Compound & Symmetry & Method & Remark & Electron–phonon-limited resistivity ρ$_{xx}$(673 K) along a [μΩ cm] & yy component of the phonon-limited resistivity tensor at T = 673 K, b direction [μΩ cm] & zz component of the phonon-limited resistivity tensor at 673 K [μΩ cm] & xz element of the intrinsic (phonon) resistivity tensor at 673 K [μΩ cm] & Directionally averaged electron-phonon resistivity at 673 K [μΩ cm] \\
\hline
monoclinic Ni$_3$Sn$_4$ & C2/m, no. 12 & RPBE + Boltzmann transport & the same calculation in r2SCAN missed its lab check & 53.6 & 26.5 & 48.4 & 17.5 & 36.5 \\